Within HSE06+rVV10 on r2SCAN+rVV10 geometries, single Ti atom on S-deficient freestanding monolayer 1T-ZrS$_{2}$, one S atom removed from the top surface (remark: the same calculation in r2SCAN+rVV10 missed its lab check; a lower state that displaces an atom of the sheet isn't counted; a site away from the opening is lower) is found to have a depth of the deepest binding site below the free-atom energy (positive if bound) of 4.55 eV and a relative energy of the deepest site (zero: adatom on pristine sheet) of -0.31 eV.